formula	space group	case	method	remark	result
Cd3 Mg4 S1 Se6	Cm	-	r2SCAN	-	mean distance from the Mg site to its 4 nearest neighbours 2.559 Å
Ag1 Au3 Sb1	C2/c	-	PBEsol	-	density of states within about 0.2 eV of the Fermi level 0.366 states/eV per atom; shear modulus (Hill average) 15.42 GPa; Young's modulus (Hill average) 44.49 GPa; Poisson's ratio (Hill average) 0.442; longitudinal speed of sound in a polycrystal 3.171 km/s; transverse speed of sound in a polycrystal 1.019 km/s
S6 Sn1 W2	P3m1	(0001)-plane biaxial strain: -3%	HSE06+D3(BJ)	-	computed smallest direct gap 1.702 eV
Cd1 Li4 N2	C2/m	(0001)-plane biaxial strain: +2.4%	MACE-MPA-0 (machine-learned potential)	-	volume 11.9 Å³ per atom
Al1 Cu1 Ni2	P4/mmm	-	SCAN+rVV10	-	volume 10.9 Å³ per atom
Al3 As3 In1 Sb1	P3m1	-	PBEsol	-	elastic constant C33 126.9 GPa; elastic constant C44 25.43 GPa; Poisson's ratio (Hill average) 0.283; Vickers hardness (empirical estimate) 4.734 GPa; longitudinal speed of sound in a polycrystal 4.868 km/s; transverse speed of sound in a polycrystal 2.678 km/s
LaZnPTe	R-3m	-	rev-vdW-DF2	-	density of states within about 0.2 eV of the Fermi level 0.173 states/eV per atom
Pb2CoWO6	C2/m	-	PBEsol	-	density of states within about 0.2 eV of the Fermi level 0.482 states/eV per atom; spin polarisation near the Fermi level -99.93 %; largest spin moment on one atom 2.589 μB
Co1 Cs2 F1 S1 Se1	Cm	-	PET-OMat-S+D3(BJ) (machine-learned potential)	-	volume 23.0 Å³ per atom
C1 Ni2 P2 Sr2	C2/m	-	optB88-vdW	-	computed band gap 0.00 eV
Al1 As2 Ga1 Pd10	I4/mmm	-	BEEF-vdW	-	energy of formation -0.50 eV per atom
Ge1 Pt1 Si1 Y1	C2/m	-	r2SCAN	-	computed band gap 0.00 eV
S2 Se6 Sn3 Ta1	P3m1	at 4.5 gigapascals	r2SCAN+D3(BJ)	-	lattice constant a 3.646 Å; lattice constant c 23.05 Å; density 6.725 g/cm³; mean distance to the nearest neighbour 2.608 Å; shortest distance from Sn to its first shell of neighbours 2.560 Å; longest distance from Sn to its first shell of neighbours 2.653 Å
Al7 As7 In1 Sb1	Cm	-	r2SCAN	doubtful	mean electron mass 0.36 electron masses
B2 Cu2 S2 Se1 Te1	C2	-	SCAN+rVV10	-	volume 16.2 Å³ per atom
Ag1 Br4 Cu2	P-42m	at 1 gigapascals	r2SCAN	-	volume 26.0 Å³ per atom
Cd3 Se4 Te1 Zn2	Imm2	-	PBE0-1/3	-	computed smallest direct gap 2.439 eV
La3 N3 P2 Pt2	I4/mmm	in the unit cell of La3Ni2N3P2	r2SCAN	-	mean distance to the nearest neighbour 2.104 Å; mean distance from the Pt site to its 4 nearest neighbours 2.341 Å
Ca8 Co1	Fm-3m	+1.5% [110] uniaxial strain	HSE06	doubtful	density of states within about 0.2 eV of the Fermi level 0.591 states/eV per atom
Co1 Hf3 S1 Se1 Ti3	P-6	(0001)-plane biaxial strain: +1.6%	HSE06	-	density of states within about 0.2 eV of the Fermi level 0.416 states/eV per atom; energy relative to the unstrained cell 6.430 meV/atom; mean in-plane stress, positive in tension 3.837 GPa
HfZr3Se6Te2	P3m1	-	HSE06+D3(BJ)	-	computed band gap 0.00 eV
Ba1 I1 O6 Tl1	P312	-	HSE06+BSE	-	binding energy of the lowest direct exciton 0.720 eV; refractive index at 589 nm with excitons 2.006
Cu1 F6 Si1	P-31c	in the unit cell of CuGeF6	r2SCAN	-	net moment 0.12 μB per atom
Cd6 S5 Te1	R3	-	PBEsol	-	volume 26.2 Å³ per atom